Computed values

We ran r²SCAN on ordered K0.5Na0.5 [Pm-3m] (remark: doubtful: it includes the strain energy of another functional's geometry) and found that its alloy formation energy referenced to the Im-3m phases of sodium and potassium is 23.92 meV/atom.